Calculated properties

With HSE06 on r2SCAN geometries, we obtain for an O atom (bonded to 1 In and 2 Ga; 2.90 Å from the defect) at interstitial H (charge +1; as a hydroxyl; nearest metals In at 2.5 Å, In at 2.7 Å, In at 2.7 Å, Zn at 2.7 Å and Ga at 2.7 Å) in amorphous InGaZnO4 (cooled at 3 K/ps) (remark: such values missed their lab check; a learned potential made the glass) a C_Q(¹⁷O) of 5.05 MHz.
Calculations on an O atom (bonded to 2 In and 1 Ga; 2.81 Å from the defect) at interstitial H (charge -1; as H on metal; nearest metals Ga at 1.6 Å, In at 1.8 Å, Ga at 3.3 Å, In at 3.3 Å and In at 3.5 Å) in amorphous InGaO_x (In/Ga = 1/1) with HSE06 on r2SCAN geometries (remark: such values missed their lab check; a learned potential made the glass; usually not the lowest form at this charge; includes a lasting rearrangement of the glass) yield a C_Q(¹⁷O) of 4.84 MHz.